At the GGA-PBEsol level, Nb3GeO6 in P6322 (+1.6% biaxial strain in the (0001) plane, other dimensions held) shows a calculated band-gap energy of 0.00 eV.
At the GGA-PBEsol level, NbTi2O6 in P312 shows a calculated band-gap energy of 0.00 eV.